crystal	case	functional	remark	Bader charge of Rh (ground state) [e]	Bader charge of Rh (with the core hole, counting its charge) [e]	range of the initial-state Rh 3d5/2 shifts over the like atoms (highest less lowest) [eV]
clean Rh(111) surface	surface Rh atom (bonded to H and 9 Rh, and to Si of the adsorbate; 0.1 Å above the adsorbate-free surface's top heavy atom; one of 4 alike) beside reacted Si2H6 (split into H2Si2 (on Rh) and 4 × H (on Rh)), surface coverage 1.01 nm⁻²	r2SCAN on r2SCAN+rVV10 geometries	other products may be lower	-0.31	-0.35	0.11